Calculated properties

HSE06+D3(BJ) run on orthorhombic C2N2S2Se (space group Pnma, no. 62), under 1 GPa pressure finished: effective mass of electrons = 0.73 m0
LDA run on 15R-ZnS, (0001) in-plane biaxial strain of +4.5% finished: effective mass of electrons = 0.16 m0 [experimental value: unstrained ZnS (phase not stated): electron mass 0.28 m_e (at Γ)]
LDA run on orthorhombic PbAu2GeO4 (space group I222, no. 23) finished: effective mass of electrons = 1.35 m0
PBEsol run on rhombohedral SrCaS2O8 (space group R-3, no. 148), uniaxial [0001] strain of +0.8% finished: effective mass of electrons = 0.49 m0
r2SCAN run on trigonal Cs2PtC6N6 (space group P-31m, no. 162) (remark: doubtful) finished: effective mass of electrons = 5.49 m0
PBEsol run on rhombohedral Ba2LaSbO6 (space group R-3, no. 148), (0001) in-plane biaxial strain of -1% finished: effective mass of electrons = 0.63 m0
HLE17 run on Ga4AlInN6 (space group R3) finished: effective mass of electrons = 0.20 m0
HSE06+D3(BJ) run on orthorhombic GeI3F (space group Pnma, no. 62), under 4.5 GPa pressure finished: effective mass of electrons = 0.59 m0
optB88-vdW run on monoclinic Ge3STe2 (space group Cm, no. 8) finished: effective mass of electrons = 0.21 m0
BEEF-vdW run on tetragonal KHBr2 (space group I4/mcm, no. 140), sheared by +4.5% between the [001] and [100] axes finished: effective mass of electrons = 0.38 m0
SCAN run on HgZnO2 (space group R-3m), -0.8% biaxial strain in the (10-10) plane (remark: doubtful: a label or description may not fit the structure that was computed) finished: effective mass of electrons = 0.37 m0
HSE06+D3(BJ) run on hexagonal YHCl2 (space group P63/mmc, no. 194), uniaxial [1-100] strain of -0.5% (remark: doubtful: the result may have an error that comes from the set-up or the analysis) finished: effective mass of electrons = 0.94 m0
rev-vdW-DF2 run on tetragonal PbO (space group P4/nmm, no. 129) finished: effective mass of electrons = 0.27 m0
r2SCAN run on cubic Cs6TeSO8F2 (space group F-43m, no. 216), (111) in-plane biaxial strain of -3% finished: effective mass of electrons = 0.88 m0
r²SCAN+rVV10 run on triclinic C16H8F6O6S2 (space group P-1, no. 2), under 1.5 GPa pressure (remark: doubtful) finished: effective mass of electrons = 2.60 m0
vdW-DF-C09 run on BaYAlO4 (space group Imma) finished: effective mass of electrons = 0.49 m0
LDA run on tetragonal K2TeBr6 (space group I4/m, no. 87) finished: effective mass of electrons = 0.62 m0
rev-vdW-DF2 run on tetragonal MgSn5O6 (space group P4mm, no. 99), +2% (001) biaxial strain, out-of-plane dimension fixed finished: effective mass of electrons = 0.42 m0
r2SCAN run on trigonal LaBiCu2O4 (space group P-3m1, no. 164), with the lattice vectors of LaYCu2O4 finished: effective mass of electrons = 0.80 m0
r²SCAN+D4 run on trigonal Cd3Be5S4Se4 (space group P3m1, no. 156), under 8 GPa pressure finished: effective mass of electrons = 0.33 m0
r²SCAN+rVV10 run on rhombohedral MoH3F3 (space group R3m, no. 160), under 4 GPa pressure finished: effective mass of electrons = 2.79 m0
LDA (VWN) run on rhombohedral LiYPo2 (space group R-3m, no. 166) finished: effective mass of electrons = 0.37 m0
rev-vdW-DF2 run on monoclinic NbSCl2 (space group C2, no. 5) (remark: doubtful) finished: effective mass of electrons = 1.50 m0
TM run on Tl2CdSiS4 (space group I-42m), on the lattice of Tl2CdGeS4 finished: effective mass of electrons = 0.42 m0
HSE06 run on trigonal Ba2NiPtO6 (space group P3m1, no. 156) finished: effective mass of electrons = 2.20 m0
HSE06+D3(BJ) run on monoclinic C12H16CdN2S8 (space group C2/m, no. 12), (010) in-plane biaxial strain of +0.8% finished: effective mass of electrons = 1.68 m0
r2SCAN run on monoclinic Ga2Al3N5 (space group C2/m, no. 12) (remark: doubtful) finished: effective mass of electrons = 0.36 m0
TASK run on ZnGa2O4 spinel finished: effective mass of electrons = 0.30 m0
PBEsol run on trigonal MgZn3S3Te (space group P3m1, no. 156), sheared by +4.5% between the [0001] and [1-100] axes finished: effective mass of electrons = 0.16 m0
LDA+U run on Cu2Bi2ZrO4Se2 (space group I4/mmm) finished: effective mass of electrons = 0.18 m0
WC run on orthorhombic Si2CN4 (space group Aea2, no. 41), uniaxial [010] strain of -0.5% finished: effective mass of electrons = 0.94 m0
PBEsol run on orthorhombic AgAu2AsS4 (space group Pmn21, no. 31) finished: effective mass of electrons = 0.74 m0